Computed values

Calculations on chalcopyrite silver thioaluminate with MACE-MPA-0 (machine-learned potential) yield a B0 of 59 GPa.

With GGA-PBEsol, we obtain for triclinic Cu2HPS4 (P1, no. 1) a B0 of 52 GPa.

With PET-OMat-S (machine-learned potential), we obtain for monoclinic ordered Cu2CoSi0.5Ge0.5O5 (Cm, no. 8) a B0 of 104 GPa.

Calculations on orthorhombic Cs2PdS2 (Immm, no. 71) with GGA-PBEsol yield a B0 of 34 GPa.

Calculations on rhombohedral ordered Ga0.8Al0.2As0.6Sb0.4 (R3m, no. 160) with GGA-PBEsol yield a B0 of 60 GPa.

Calculations on orthorhombic Ti2Mo3Si3 (Ibam, no. 72) with GGA-PBEsol yield a B0 of 214 GPa.

Calculations on orthorhombic Cu3BiS4 (Pmn2_1, no. 31) with GGA-PBEsol yield a B0 of 79 GPa.

With r²SCAN, we obtain for cubic La3CBi (Pm-3m, no. 221) a B0 of 64 GPa.

With GGA-PBEsol, we obtain for tetragonal FeNi5W2 (I4/mmm, no. 139) a B0 of 277 GPa.

Calculations on orthorhombic Ta12RhAuSb2 (Pmm2, no. 25) with SevenNet-l3i5 (machine-learned potential) yield a B0 of 196 GPa.

Calculations on Zn2Sn2P3Sb (C2) with PET-MAD-S 1.6 (machine-learned potential) yield a B0 of 61 GPa.

With PET-OMAD-S (machine-learned potential), we obtain for monoclinic AlB2AsPSb (Cm, no. 8) a B0 of 98 GPa.

Calculations on monoclinic Pt2ZnAu (C2/c, no. 15) with r²SCAN yield a B0 of 197 GPa.

With SevenNet-l3i5 (machine-learned potential), we obtain for rhombohedral AuBi2Sb (R-3m, no. 166) a B0 of 58 GPa.

Calculations on trigonal ZrTa2SiC4 (P3m1, no. 156) with PET-OMat-S (machine-learned potential) yield a B0 of 176 GPa.

Calculations on double perovskite NaBa2O6I with DFT-LDA yield a B0 of 99 GPa.

Calculations on orthorhombic ordered Mg0.25Zn0.75Se0.375S0.125Te0.5 (Fmm2, no. 42) with SevenNet-l3i5 (machine-learned potential) yield a B0 of 49 GPa.

Calculations on K2AuCoO4 (Amm2) with SevenNet-0+D3(BJ) (machine-learned potential) yield a B0 of 39 GPa.

Calculations on orthorhombic CdSiSbAs (I2_12_12_1, no. 24) with HSE yield a B0 of 59 GPa.

Calculations on orthorhombic ordered Cd0.75Zn0.25O (Cmmm, no. 65) with MACE-MPA-0 (machine-learned potential) yield a B0 of 112 GPa.

Calculations on monoclinic ordered GaSe0.5S0.5 (Cm, no. 8) with PET-MAD-S 1.6+D3(BJ) (machine-learned potential) yield a B0 of 34 GPa.

Calculations on triclinic As5P3 (P1, no. 1) with DFT-LDA (remark: doubtful: it relaxed to a cell whose proportions differ from the given one's by over 8%) yield a B0 of 40 GPa.

Calculations on Ba2H2BrCl3 (Pm) with r²SCAN yield a B0 of 31 GPa.

With GGA-PBEsol, we obtain for Ca2AgAuAs2 (P-6m2) a B0 of 66 GPa.

With SevenNet-0 (machine-learned potential), we obtain for Sc4CuAuAg6 (I4mm) a B0 of 89 GPa.

With PET-OMAD-S (machine-learned potential), we obtain for orthorhombic ScTeSe (Cmcm, no. 63) a B0 of 47 GPa.

With PET-OMat-S (machine-learned potential), we obtain for Fe2Pt5Ni3 (C2/m) a B0 of 203 GPa.

With vdW-DF2, we obtain for trigonal Pb2GeBr6 (P-31m, no. 162) a B0 of 15 GPa.

Calculations on tetragonal ZrNi2Cu (I4/mmm, no. 139) with MACE-MPA-0 (machine-learned potential) yield a B0 of 156 GPa.

With PET-MAD-S 1.6 (machine-learned potential), we obtain for monoclinic ordered CdSiP1.5As0.5 (C2, no. 5) a B0 of 74 GPa.

With GGA-PBEsol, we obtain for tetragonal BaAuIn3 (I4mm, no. 107) a B0 of 53 GPa.

Calculations on tetragonal Mg4YPt2 (P4_2/mnm, no. 136) with PET-OMAD-S (machine-learned potential) yield a B0 of 69 GPa.